Computed values

According to r2SCAN, an O atom (bonded to 3 Ga; 2.86 Å from the defect) at interstitial H (charge -1; as H on metal; nearest metals Ga at 1.6 Å, Ga at 2.0 Å, Ga at 3.1 Å, Ga at 3.6 Å and Ga at 3.6 Å) in a-Ga₂O₃ (remark: such values missed their lab check; a learned potential made the glass; usually not the lowest form at this charge) has an oxygen-17 quadrupolar coupling C_Q of 5.50 MHz and a η_Q of 0.08. According to HSE06, the barium–vacancy complex (Ba(Hf)–Va(O)) in m-HfO₂ (charge -3, spin 1/2, on the O site with 3 Hf at a mean 2.08 Å, about C1 symmetry, nucleus: Hf with 7 O at 2.11 to 2.24 Å, 3.23 Å from the atom with the most spin) (remark: hardly checked against measurements for such a metal; the orbital term is left out, and may be large; the isotropic part lacks core polarization) has a ¹⁷⁷Hf principal hyperfine coupling constant (smallest in magnitude) of -1.91 MHz, a ¹⁷⁷Hf A-tensor eigenvalue of intermediate magnitude of -14.8 MHz and a hafnium-177 hyperfine interaction tensor eigenvalue farthest from zero of -16.1 MHz. At the r²SCAN+rVV10 level, pyridine molecule adsorbed on bare Ru(10-10) (molecular adsorbate, areal density 1.09 nm⁻²) shows an adsorbate net charge from Bader analysis of -0.81 e and an adsorbate-induced work function change of -0.75 eV. According to RPBE ΔSCF on r²SCAN+rVV10 geometries, a C atom (in C3H11AlN; bonded to 3 H and N; one of 3 alike) of reacted AlH3(NMe3) (split into C3H11AlN (on Mo) and H (on Mo)) on Mo(110) (clean surface) (adsorbate coverage of 0.89 per nm²) (remark: its lab check passed, but had no case like this; other products may be lower; the hole is probably overscreened in this small cell; a charge-transfer final state, so the main line may lie higher) has a C 1s binding energy (referenced to the Fermi level, calibrated to one measured line) of 287.44 eV. At the rev-vdW-DF2 level, Al(CH₃)Cl(ads) → Al(CH₃)(ads) + Cl(ads) on the Ni(111) surface (remark: the saddle is mainly another motion than the bond's breaking) shows an aluminum-chlorine distance in the activated complex (bond being broken) of 2.37 Å, a magnitude of the imaginary frequency at the transition state in the rigid-slab approximation of 38 1/cm, a q_Bader(ads) at the TS of 0.64 e and a zero-point energy correction to the forward activation energy of -0.01 eV. According to r²SCAN ΔSCF on r²SCAN+rVV10 geometries, a Si atom (in a molecule with no bond to the surface; bonded to O and 3 C) of intact adsorbed SiMe3(OH) on amorphous SiO₂ with 4.1 OH groups/nm² (adsorbate coverage of 0.69 per nm²) (remark: not checked against measurements; one small patch, and a learned potential made the glass; the surface is metastable, as it has a lower form) has a core-level Si 2p3/2 binding-energy shift (relative to Si bonded to O and 3 C in gaseous SiMe3(OH)) of -0.28 eV, an initial-state part of the Si 2p3/2 shift (relative to Si bonded to O and 3 C in gaseous SiMe3(OH)) of 0.43 eV and a final-state (screening) part of the Si 2p3/2 shift (relative to Si bonded to O and 3 C in gaseous SiMe3(OH)) of -0.71 eV. At the PBE0-D3(BJ)//ωB97X-D3(BJ) level, the reactant complex of the gas-phase ligand exchange NiCl2 + SiH(CH3)3 → NiHCl + SiCl(CH3)3 (triplet) (remark: not checked against measurements) shows a H_rel (298 K, separated reactants as zero) of -65.4 kJ/mol. According to PBEsol on HSE06 geometries, substitutional hafnium on the aluminum site in θ-Al₂O₃ (C2/m, no. 12) (charge 0, spin 1/2, on the Al site with 6 O at a mean 1.93 Å, about Cs symmetry, nucleus: O with 3 Al at 1.75 to 1.88 Å, 3.43 Å from the atom with the most spin) has an a_iso(¹⁷O) of -37.5 MHz, an anisotropic ¹⁷O hyperfine coupling constant b (A∥ = a + 2b) of -2.60 MHz, a quadrupolar coupling constant χ of oxygen-17 of 2.70 MHz and a Voronoi atomic spin population ρ of 0.042 electrons. According to HSE06 on r²SCAN geometries, a Zn atom (bonded to 4 O; 3.58 Å from the defect) at an O vacancy holding one H (charge +1; as H on metal; the missing O was bonded to 3 Ga; nearest metals Ga at 1.8 Å, Ga at 1.9 Å, Ga at 2.9 Å, Ga at 3.5 Å and Zn at 3.5 Å) in a-Ga-Zn-O (cation ratio Ga:Zn = 2:1) (remark: such values missed their lab check; a learned potential made the glass) has a ⁶⁷Zn NQCC (C_Q) of -24.7 MHz. According to r²SCAN on r²SCAN+rVV10 geometries, a C atom (in C2H6Al; bonded to 3 H and Al; C-Al 1.95 Å) of the adsorbed product of the step O-H* + AlMe3 → O-AlMe2* + CH4 on hydroxylated anatase TiO₂(001) surface (4.7 terminal OH/nm²) (adsorbate coverage of 0.78 per nm²) (remark: the real surface's full reconstruction is left out; the product may have lower forms) has a C Bader charge (ground state) of -0.73 e, a final-state Bader charge of C, including the core-hole charge of -1.36 e and a Bader electrons gained by the adsorbate upon core-hole creation (overestimates the charge transfer) of 0.09. At the r2SCAN level, Rh-site Cr at the [1-10] symmetric tilt Σ3 (111) grain boundary in CsCl-type RhAl (most compressed Rh substitutional site, solute coverage 1/0.61 nm⁻²) (remark: not checked against measurements) shows a segregation energy E_seg (zero: solute substituting in bulk RhAl, negative: bound) of -0.19 eV. According to r²SCAN+rVV10, the reaction Si-O + NH3 → Si-NH2 + H-O of one molecule with one Si-O bond in CaMgSi₂O₆ (amorphous) (at one 1.6 Å bond picked as typical, with the attacked Si bonded to 4 O, and the leaving O to 1 Si, 1 Mg and 1 Ca at angles of 118° and 144° to the bond) (remark: not checked against measurements; a learned potential made the glass; other bonds change too; the search is unsure in glasses with a metal) has an energy of the molecular precursor state relative to the gas-phase molecule plus the empty glass of 0.50 eV. At the DD-RSH-CAM level, substitutional carbon on the zinc site in cubic ZnSe shows a highest thermodynamically stable charge state of 2 e and a lower limit of the stable charge states of -2 e. According to ωB97M-V//ωB97X-D3(BJ), the post-reactive complex for MoO₂(CH₃)Cl + Al(CH₃)₃ → MoO₂(CH₃)₂ + Al(CH₃)₂Cl (ligand exchange, gas phase) (spin-zero state) (remark: not checked against measurements) has a H_rel (298 K, separated reactants as zero) of -157.9 kJ/mol. At the r2SCAN level, an extra Au atom in amorphous Si2N2O (charge -1, mean over cells' lowest sites) (remark: a learned potential made the glass) shows a Bader partial charge of gold of -0.65 e and a total magnetisation of 0.0 μ_B. According to DD-r²SCAN, the gold–selenium complex (Au(Si)–Se(Si)) in diamond cubic Si (most favourable atomic arrangement for each defect charge) has a relaxation volume (charge state -1, electron reservoir at the VBM) of 7.9 Å³, a relaxation volume of the defect with charge -1, electron chemical potential at the CBM of 10.7 Å³, a dE_f/dε_∥ ((001) biaxial strain, tension positive, charge state -1, E_F = E_VBM) of -62 meV/%, a minimum ∂E_form/∂ε over orientations, uniaxial tension along [110] with lateral relaxation, charge state -1, Fermi level at E_v of -33 meV/% and a max. dE_f/dε over orientations (uniaxial stress ∥ [110], tensile ε > 0, q = -1, E_F = E_VBM) of -25 meV/%. At the PBEsol ΔSCF on r²SCAN+rVV10 geometries level, a C atom (bonded to 3 H and Si; one of 3 alike) of intact adsorbed SiMe3(NMe2) on clean (0001) surface of hexagonal La₂O₃ (adsorbate coverage of 0.83 per nm²) (remark: its lab check passed, but had no case like this; a little less sure, as it converged slowly) shows a binding energy E_b of the carbon 1s level with respect to the vacuum level of the surface without adsorbates (calibrated to one measured line) of 288.95 eV. According to HSE06 ΔSCF on r²SCAN geometries, Na on Cd's site next to a vacancy of Te in zinc-blende CdTe (F-43m) (charge +1, atom: Te with 3 Cd at 2.79 to 2.81 Å and 1 Na at 2.95 Å, 3.0 Å from the defect) (remark: such values missed their lab check, which had only other elements) has a change in tellurium 3d binding energy from its perfect-crystal value of -0.14 eV. At the HSE06 level, an O vacancy near the interface of SiO2 on Si3N4 (model 2) (d = 1.3 Å from interface 1 into a-SiO₂, local coordination 2 × Si) (remark: one site in one model; this method missed its lab check) shows an a_iso (29Si, atom with the most spin, q = -1) of -612.7 MHz. According to r²SCAN+rVV10 on rescaled rev-vdW-DF2 geometries, Si out-diffusion at the Nb(110) surface (1.6 Si·nm⁻², most stable 2.15–4.3 Å subsurface site → most stable surface site) (remark: not checked against measurements; metastable, as a structure with a displaced host atom lies lower; a lower route may have been missed; the saddle leads to a state with a displaced host atom; not the effective barrier, as the route passes a lower minimum that would trap the atom) has a transition-state energy relative to the initial state, excluding zero-point energy of 1.17 eV. At the r2SCAN level, an O atom (bonded to 4 In; 3.77 Å from the defect) at interstitial H (charge +1; as a hydroxyl; nearest metals In at 2.4 Å, In at 2.6 Å, In at 2.7 Å, In at 2.9 Å and In at 3.0 Å) in a-In₂O₃ (remark: not checked against measurements; a learned potential made the glass; without the cell's charged background, about 0.2 eV higher per unit of positive charge; with the core hole its sign may differ) shows an initial-state O 1s core-level binding energy shift relative to the O average in the defect-free film of 0.14 eV and an initial-state ΔBE(O 1s) vs. the same atom without the defect of 0.03 eV. According to HSE06, Ge on Si's site near the interface of pseudomorphic Si0.5Ge0.5 on Si(001) (0.7 Å into the Si from interface 1, at a site bonded to 1 Ge + 3 Si) (remark: one site in one model; shallow levels aren't counted) has a stable charge state across the Si₀.₅Ge₀.₅ band gap of 0.00 e. According to r2SCAN, a Zn atom (bonded to 5 O; to 4 O without the defect; 2.33 Å from the defect) at an O vacancy holding one H (charge +1; as H on metal; the missing O was bonded to 1 In, 1 Ga and 1 Zn; nearest metals Ga at 1.8 Å, In at 2.1 Å, Zn at 2.3 Å, Ga at 3.1 Å and In at 3.7 Å) in amorphous In-Ga-Zn oxide (In:Ga:Zn = 3:2:1) (remark: not checked against measurements; a learned potential made the glass; without the cell's charged background, about 0.2 eV higher per unit of positive charge; with the core hole its sign may differ) has an initial-state Zn 1s core-level binding energy shift relative to the Zn average in the defect-free film of 0.49 eV and an initial-state ΔBE(Zn 1s) vs. the same atom without the defect of 0.19 eV. At the r²SCAN+rVV10 with HSE06 band edges level, substitutional boron on the gallium site in GaAlSb₂ (P-4m2, no. 115) (ordered structure, atoms exchanged with the bulk elements) (remark: not checked against measurements) shows a defect formation enthalpy with the Fermi energy at midgap of 1.89 eV and a favored charge state for the Fermi level at the gap center of 0.00 e. According to rev-vdW-DF2, the chlorine atom adsorbed on the Si termination of Mo₃Si(110) (1.5 × 10¹⁴ Cl atoms/cm², lowest-energy position) has a lowest of the three vibrational frequencies of Cl (host atoms fixed) of 87 1/cm, a ν_mid(Cl) (middle of 3 modes, fixed host) of 102 1/cm and a highest of the three Cl normal-mode frequencies in a rigid host of 235 1/cm. According to LAK on r²SCAN geometries, an O atom (bonded to 3 In and 1 Ga; 2.75 Å from the defect) at interstitial H (charge -1; as H on metal; nearest metals In at 1.8 Å, Zn at 1.9 Å, Ga at 2.7 Å, Zn at 2.8 Å and In at 3.6 Å) in amorphous In-Ga-Zn oxide (In:Ga:Zn = 2:1:2) (remark: such values missed their lab check; a learned potential made the glass; usually not the lowest form at this charge; includes a lasting rearrangement of the glass) has an oxygen-17 quadrupolar coupling C_Q of 3.23 MHz. According to r2SCAN, Ni_i in amorphous WO₃ (mean over the most stable site of each cell) (remark: not checked against measurements; a learned potential made the glass; charge or spin leaves the guest in some cells) has an ε(+3/+2) − E_v of 0.49 eV. According to r²SCAN+rVV10, the reaction Al-N + H2S → Al-SH + H-N of one molecule with one Al-N bond in AlN (amorphous) (at one 1.84 Å bond picked for a low transition state, with the attacked Al bonded to 4 N, and the leaving N to 4 Al at angles of 87°, 119° and 125° to the bond, in the product) (remark: a learned potential made the glass; other bonds change too; the attacked bond doesn't fully break) has an Al(attacked)–N(leaving) distance of 1.87 Å, a distance from the molecule-derived S to the attacked Al site of 2.28 Å, a distance between the S of the molecule and the transferred H of 2.87 Å and a N···H distance (leaving atom to transferred atom) of 1.03 Å. At the LDA level, anatase TiO₂ with zinc replacing 1 of the titanium atoms and 1 zinc interstitial in every 16 formula units (Pmm2 symmetry, lowest in energy of the configurations tested, relaxed at zero stress, axes as in ideal anatase (a ≤ b)) (remark: the same calculation in PBEsol on the r2SCAN+rVV10 structure missed its lab check; functionals give different space groups) shows an electronic contribution to the permittivity along a of 6.77, an optical dielectric constant along the b axis of 6.56 and an optical dielectric constant along the c axis of 6.08. At the r2SCAN level, vacancy-mediated diffusion of substitutional P paired with a vacancy on the Ni sublattice along the Σ3 (111)[1-10] symmetric tilt boundary of CsCl-type NiAl (remark: not checked against measurements; a path might leave an antisite behind; a lower path may exist) shows a [1-10] migration barrier of 2.01 eV, a [11-2] migration barrier of 2.01 eV, a lowest-direction migration energy relative to bulk of 0.02 eV and a migration barrier in the easiest direction minus the bulk's, plus the segregation energy of -1.56 eV. According to binary-encounter-Bethe (BEB) theory on G0W0 levels//ωB97X-D3(BJ), gaseous SnHCl2 (name: dichlorohydridotin) (remark: not checked against measurements) has a total electron impact ionisation cross-section at 10 eV of 0.0595 Å², a total electron impact ionisation cross-section at 12 eV of 0.339 Å², a total electron impact ionisation cross-section at 15 eV of 2.13 Å², a total electron impact ionisation cross-section at 20 eV of 5.13 Å², a total electron impact ionisation cross-section at 30 eV of 8.81 Å² and a total electron impact ionisation cross-section at 50 eV of 11.3 Å². At the RPBE on r²SCAN geometries level, Ti on Os's site in OsAl (Pm-3m) (remark: not checked against measurements) shows a solution energy of Ti relative to bulk Ti and bulk Os of -0.21 eV.